First-principles data

r2SCAN gives aluminum vanadate in I-43d, #220 a formation enthalpy of -2.82 eV per atom.